First-principles data

Q: What does transition-state theory on rev-vdW-DF2//r²SCAN+rVV10 give for the reaction O-Mg(EtCp)* + O3 → O-Mg(EtCpO3)* (oxidant's insertion; following O-H* + Mg(EtCp)2 → O-Mg(EtCp)* + EtCpH; the grafted Mg is bonded to one O and one OH of the surface) on hydroxylated α-cristobalite SiO<sub>2</sub>(101) with 4.9 single silanols per nm² (A = 1.63 nm² per surface cell) (remark: not checked against measurements; one determinant describes ozone poorly)?
A: The log10 of the rate of crossing the barrier in s⁻¹ (from the gas at 1 Torr, per free site, 100 °C) is 2.2, the log10 of the rate of crossing the barrier in s⁻¹ (from the gas at 1 Torr, per free site, 200 °C) is 1.9, the log10 of the rate of crossing the barrier in s⁻¹ (from the gas at 1 Torr, per free site, 300 °C) is 1.8, the log10 of the rate of crossing the barrier in s⁻¹ (from the gas at 1 Torr, per free site, 400 °C) is 1.7, the log10 of the rate constant of crossing the barrier in s⁻¹ (from the adsorbed state, 100 °C) is 5.9 and the log10 of the rate constant of crossing the barrier in s⁻¹ (from the adsorbed state, 200 °C) is 7.0.